Simulation summary

Ti3VN4 (Pm-3m) | DFT-LDA (remark: doubtful) | mixing enthalpy with respect to Fm-3m TiN and Fm-3m VN 12.78 meV/atom
TiVN₂ (titanium vanadium nitride) (No. 123) | PBEsol+SOC (remark: doubtful: it includes the strain energy of another functional's geometry) | mixing enthalpy with respect to Fm-3m TiN and Fm-3m VN 9.781 meV/atom